1. a-HfO2 slab with 6.7 surface OH per nm², bis(cyclopentadienyl)dimethylhafnium adsorbed on a full inhibitor layer of trimethoxy(propyl)silane (bound by Si(nPr)(OMe)3 + H* → SiC5H13O2* + CH4O; 2.5 per nm²), less one molecule per cell,, slab cell with a surface area of 1.19 nm²: r2SCAN+rVV10 (remark: one patch of a glass that a learned potential made) minimum H(molecule)–O(surface) distance 2.30 angstrom, z(Hf, precursor) − z(top heavy atom, undisturbed layer) 0.6 angstrom, net Bader charge of the adsorbed molecule 0.00 e
2. Pd2Si (space group P-62m), substitutional Pd on the Si sublattice paired with a single Si vacancy: PBEsol + transition-state theory with r2SCAN vibrations (remark: the same calculation in r2SCAN missed its lab check on diffusion in compounds; the vibrations may not be converged with the k-points; may not be converged with the cell's size; the crystal distorts easily, so it may depend on the cell; may be far off, as the crystal is nearly unstable) log10 Dd ∥ c (defect diffusivity in cm²/s, T = 300 °C) -5.6
3. interstitial C at the asymmetric 48.9° grain boundary (1 -4 0)/(-10 -2 7) (Σ51) in bcc Mo, site ranked 24 of 123 from the most stable by a learned potential, 0.81 solute atoms per nm²: LAK + Landauer transport (remark: the same calculation in r2SCAN missed its lab check on pure metals' clean boundaries) excess specific resistance relative to the clean boundary 0.015 fΩ m², areal resistance 1.08 fΩ m², average probability that an electron coming from the (1 -4 0) grain is reflected 56.8 %, average probability that an electron coming from the (-10 -2 7) grain is reflected 54.8 %, Landauer conductance per unit area 0.5162 ×10¹⁵ S/m²
4. reaction 33/2 Mo(s) + MoHCp(CO)3(g) → 8 Mo2C(s) + 3/2 MoO2(s) + 3 H2(g): optB88-vdW//rev-vdW-DF2 (remark: this method missed its lab check, putting depositions too far uphill) ZPE-uncorrected reaction energy (electronic energies only) -9.63 eV, ΔrG at 200 °C, pi = 1 bar for every gas -10.77 eV, ΔrG at 300 °C, pi = 1 bar for every gas -10.84 eV, ΔrG at 400 °C, pi = 1 bar for every gas -10.93 eV
5. In- and Ta-codoped o-ZrO2 (Pca2₁), In at 6.25% and Ta at 6.25% of the cation sublattice, relaxed lattice parameters and positions (zero stress), one Zr28In2Ta2O64 SQS, no configurational averaging: LDA (remark: not checked against measurements) lattice parameter a 5.212 angstrom, cell length b 5.009 angstrom, c 5.029 angstrom
6. formation of HN(CH3)2* and Ti(NH2)* from Ti(N(CH3)2)(NH2)* and H* on the N/Ti-terminated (100) facet of TiN: rev-vdW-DF2 (remark: the saddle is only one stage's, and another may be higher; DFT didn't follow the whole path) d(Ti–N) at the transition state for the bond being cleaved 3.54 angstrom, nitrogen-hydrogen distance in the activated complex (bond being formed) 1.02 angstrom, abs(ν_imag) at the TS, rigid slab 77 cm⁻¹, q_Bader(ads) at the TS 0.26 e, E_ZPE(TS) − E_ZPE(IS) 0.12 eV
7. NiSi (space group Pnma), substitutional Mg impurity at the Ni site (MgNi): PBEsol (remark: not checked against measurements) formation energy above that of the most favorable Mg site, at the Ni-rich extreme where the formation energy of a native defect falls to zero 3.47 eV, formation energy above that of the most favorable Mg site, at the Si-rich extreme where the formation energy of a native defect falls to zero 0.00 eV, formation energy relative to the most stable Mg site, at the midpoint of the chemical potential range 1.40 eV
8. Si–O bond cleavage in Si(OH)2F-OSiH3 (a cluster model of SiO2) by HF together with H3O⁺ in aqueous solution, reactants plus 3 explicit H2O, preformed etchant complex conc. 1 M, associative mechanism: ωB97M-V/SMD//B3LYP-D4 (remark: this method missed its lab check) complexation free energy at 25 °C (reactant complex minus separated reactants) 25.5 kJ mol⁻¹, G(TS1) − G(separated reactants) for Si–F bond formation with H transfer at 25 °C 53.1 kJ mol⁻¹, Gibbs energy change from the separated reactants to the first intermediate (adduct) at 25 °C 29.8 kJ mol⁻¹, Gibbs free energy change from the separated reactants to the second intermediate, an adduct, at 25 °C 29.8 kJ mol⁻¹, free energy at 25 °C of the third activated complex (cleavage of the Si-O bond) with the separated reactants taken as zero 38.6 kJ mol⁻¹, free energy of the product complex with respect to the isolated reactants at 25 °C 19.1 kJ mol⁻¹
9. gaseous MnO2, name: manganese dioxide: ωB97M-V//ωB97X-D3(BJ) multiplicity of the most stable spin state 4
10. gas-phase dissociation SiH3(OMe) → SiH2(OMe) + H: CCSD(T)//ωB97X-D3(BJ) (remark: not checked against measurements) bond dissociation energy at 0 K 3.94 eV
11. a-In–Ga–Zn–O with cation ratio In:Ga:Zn = 3:1:2, O atom (bonded to 3 In and 1 Zn; 3.05 Å from the defect) at interstitial H (charge -1; as H on metal; nearest metals Zn at 1.7 Å, Zn at 1.7 Å, In at 3.0 Å, In at 3.2 Å and Ga at 3.3 Å): HSE06 on r2SCAN geometries (remark: such values missed their lab check; a learned potential made the glass; the structure isn't a minimum in HSE06; usually not the lowest form at this charge; includes a lasting rearrangement of the glass) ¹⁷O NMR quadrupolar coupling parameter C_Q 1.50 MHz
12. bare NiAl(110), F atom (bonded to Mo, and to Al of the surface; F-Mo 2.21 Å, F-surface Al 1.78 Å; one of 2 alike) of intact adsorbed MoF6, coverage 1.08 per nm²: r2SCAN ΔSCF on r2SCAN+rVV10 geometries (remark: its lab check passed, but had no case like this; partly dissociated, with a bond stretched by over 18%) F 1s binding energy (referenced to the Fermi level, calibrated to one measured line) 684.58 eV
13. 4H-SiC (space group P63mc), interstitial Mo (Mo_i), spin state with total moment 1 μB for defect charge +1 and 0 μB for defect charge 0: HSE06 (remark: from an extrapolated curve; such barriers missed their lab check, and real ones can be far lower) classical h⁺ capture barrier (CCD curve crossing, q_initial = 0) 1.47 eV
14. oxygen vacancy with incorporated nitrogen near the interface between amorphous HfO2 and the amorphous In2O3 beneath it, 2.4 Å from interface 1 on the amorphous In2O3 side: HSE06 (remark: one site in one model) integrated spin density in charge state 0 1 μ_B, d_min of the N atom (bond to In, q = 0) 2.16 angstrom, partial charge of the nitrogen atom from intrinsic atomic orbitals, charge state 0 -0.72 e, maximum Hirshfeld spin moment on a single atom (N), charge state 0 0.70 μ_B
15. biaxially strained H-covered Si(001)-(2×1), ε = −1.5%, reaction GeH4(g) + H* → GeH3* + H2(g) (exchange with a surface group; the molecule's Ge atom gives one of its own H atoms to the leaving group, and takes the surface's) at a surface Si atom, lateral cell area of 2.29 nm²: r2SCAN+rVV10 zero-point vibrational contribution to the activation energy out of the adsorbed precursor state -0.12 eV, zero-point energy correction to the transition-state energy relative to the separated reactants -0.09 eV, zero-point vibrational energy (ZPVE) correction to the adsorption energy of the reactant before it reacts 0.03 eV, ZPE correction to the reaction energy, separated reactants → separated products -0.11 eV
16. W(110), with half a layer of O in threefold hollows (2×1), reaction BuSH → SBu* + H* (by S-H scission, with the H going to the surface's O; BuSH = butanethiol), 1.13 nm² cell: r2SCAN+rVV10 Bader charge on the reacting W atom in the transition state 0.39 e, Bader charge on the reacting O atom in the transition state -1.18 e, Bader charge on the reacting S atom in the transition state -0.42 e, Bader charge on the reacting H atom in the transition state 0.38 e
17. SiHCl3_ad → SiCl3_ad + H_ad on RhSi(011) (MnP-type, Si-terminated, axes b < a < c): RPBE//rev-vdW-DF2 transition-state level on the energy profile, with the gas-phase reactant as zero 0.37 eV
18. gaseous NClBr2, name: dibromochloroamine: binary-encounter-Bethe (BEB) theory on Hartree-Fock orbitals with an ωB97M-V threshold (remark: not checked against measurements) maximum total electron ionization cross section σ_max 12.3 Å², energy of the electron-impact ionisation cross-section maximum 69 eV
19. densified non-crystalline SiO2, one HCl molecule, lowest-energy site in one cell, centered 3.01 Å from the nearest atom of the pristine glass, shortest contact H–O 2.04 Å: r2SCAN+rVV10 (remark: not checked against measurements; the glass is a bond-switching model; for the intact gas, which may also react with the glass) binding energy of the dissolved species in the host (free gas as zero, negative if bound) -0.28 eV, zero-point energy (ZPE) contribution to the energy of solution 0.06 eV
20. LiF(100), ligand transfer F* + AlCl(CH3)2 → CH3* + AlFCl(CH3), which hands CH3 to a top Li atom (originally bonded to 5 F), 1.18 nm² cell: transition-state theory on HSE06-D3(BJ)//r2SCAN+rVV10 (remark: r2SCAN+rVV10 missed its lab check on barriers; a higher saddle may lie on the way; a lower path may exist; the products lie above the transition state) log10 of the rate coefficient in s⁻¹ for crossing the activation barrier from the adsorbed state, 150 °C -13.4, log10 of the rate coefficient in s⁻¹ for crossing the activation barrier from the adsorbed state, 250 °C -8.7, log10 of the rate coefficient in s⁻¹ for crossing the activation barrier from the adsorbed state, 350 °C -5.4
21. shorted SrRuO3(001)/PbTiO3(001)/SrRuO3(001) MFM stack (tetragonal P4mm ferroelectric, SrO electrode termination), abrupt interfaces, cubic perovskite SrRuO3 strained to match a single-domain, TiO2-terminated film of 17 cation planes, biaxial film strain -1%, planes numbered from the film face carrying negative bound charge: r2SCAN+rVV10 (remark: not checked against measurements) out-of-plane polar cation–anion displacement δz in cation plane 7 0.21 angstrom, out-of-plane polar cation–anion displacement δz in cation plane 8 0.23 angstrom, out-of-plane polar cation–anion displacement δz in cation plane 9 0.21 angstrom, out-of-plane polar cation–anion displacement δz in cation plane 10 0.23 angstrom, out-of-plane polar cation–anion displacement δz in cation plane 11 0.21 angstrom, out-of-plane polar cation–anion displacement δz in cation plane 12 0.23 angstrom
22. Si-terminated bare CoSi2(111) surface (outermost trilayer Si-Co-Si), surface Si atom (bonded to 4 Co and 3 Si, and to Mo of the adsorbate; 1.5 Å below the adsorbate-free surface's top heavy atom) beside intact adsorbed MoO2Cl2, areal coverage of 0.91 per square nanometer: PBEsol ΔSCF on r2SCAN+rVV10 geometries (remark: its lab check passed, but had no case like this; partly dissociated, with a bond stretched by over 18%) Si 2p3/2 binding energy (referenced to the Fermi level, calibrated to one measured line) 99.63 eV, Si 2p3/2 chemical shift referenced to the substrate's own Si 2p3/2 line 0.06 eV
23. gas-phase EI fragmentation pathway BOCl2 + e⁻ → BCl2 + O⁺ + 2e⁻: PBE0-D3(BJ)//ωB97X-D3(BJ) (remark: not checked against measurements) Eth (thermochemical, 0 K) 19.60 eV
24. amorphous In-Ga-Zn oxide (In:Ga:Zn = 4:2:3), Zn atom (bonded to 5 O; 3.41 Å from the defect) at an O vacancy (charge +2; the missing O was bonded to 2 In and 2 Ga; nearest metals Ga at 2.3 Å, In at 2.3 Å, Ga at 2.6 Å, In at 2.6 Å and In at 3.4 Å): r²SCAN (remark: such values missed their lab check; a learned potential made the glass) ⁶⁷Zn C_Q 16.4 MHz, EFG tensor asymmetry 0.41